We ran HSE06 on the Au_Si-H_i complex in diamond cubic silicon (space group Fd-3m) (charge +1, spin 1/2, about C1 symmetry, nucleus: Au with 1 H at 1.73 Å and 4 Si at 2.36 to 2.60 Å, part of the defect, 2.49 Å from the atom with the most spin) and found that its Voronoi atomic spin population ρ is 0.151 electrons, its spin-up minus spin-down s occupation in the atom's PAW sphere is -0.002 electrons, its site-projected net spin of p character (PAW sphere) is 0.078 electrons and its d-projected spin magnetization within the atom's PAW sphere is 0.029 electrons.
We ran PBEsol on HSE06 geometries on the N_O defect in rutile tin dioxide (charge +3, spin 1, about C1 symmetry, nucleus: Sn with 4 O at 1.92 to 2.07 Å and 1 N at 2.22 Å, 2.22 Å from the atom with the most spin) (remark: this charge is never the stable one) and found that its Voronoi atomic spin population ρ is 0.031 electrons.
When the As_Si defect in alpha-quartz silica (charge 0, spin 1/2, about C2 symmetry, nucleus: Si with 4 O at 1.61 to 1.62 Å, 3.09 Å from the atom with the most spin, mean of 2 alike) is calculated with r2SCAN on HSE06 geometries (remark: this charge is never the stable one), the Voronoi atomic spin population ρ is 0.003 electrons.
When the As_Si-H_i complex in 4H-silicon carbide (4H polytype, charge +1, spin 1/2, on the quasi-cubic site of Si, about Cs symmetry, nucleus: C with 3 Si at 1.89 to 1.90 Å and 1 As at 1.92 Å, 1.92 Å from the atom with the most spin) is calculated with r2SCAN on HSE06 geometries (remark: this charge is never the stable one), the Voronoi atomic spin population ρ is 0.073 electrons.